r2SCAN run on tetragonal InTlCuAgS4 (I-4, tetragonal) finished: formation energy = -0.46 eV atom⁻¹